First-principles data

## the reactant complex of the gas-phase reaction WF6 + Si(NH2)(OSiH3)3 → W(NH2)F5 + SiF(OSiH3)3, singlet; second reactant: a molecular model of an amino group on oxide; surface modeled: silicon oxynitride
ωB97X-D3(BJ) results
r(W–F) of the scissile bond: 1.89 Å
Mayer bond index of the W-F bond that the reaction cleaves: 0.90
r(Si–N) of the scissile bond: 1.79 Å
Mayer bond index of the Si-N bond that the reaction cleaves: 0.96
tungsten–nitrogen distance for the bond that the reaction forms: 2.26 Å
W-N Mayer bond order (bond formed by the reaction): 0.56

## ligand redistribution WO2Cl2(g) + SiF4(g) → WO2ClF(g) + SiClF3(g)
ωB97X-D3(BJ) results
d(W–F) of the new bond in the first product: 1.85 Å
Mayer's bond order for the new tungsten-fluorine bond in the first-listed product: 0.96
q_W (Hirshfeld, product 1): 0.89 e
new Si–Cl bond length in the second product: 2.00 Å
Mayer bond order (MBO) of the newly formed Si–Cl bond in the second product: 1.28
Hirshfeld charge of the silicon atom in the second product: 0.59 e